Computed values

At the r²SCAN+D3(BJ) level, C6Cl4O2 (space group P21/c) (+1.5% biaxial strain in the (001) plane) shows a calculated direct gap Eg,dir of 1.628 eV.

According to DFT-PBEsol, monoclinic Ba2SrCaS4 (space group P2/m, no. 10) has a compression modulus of 51 GPa.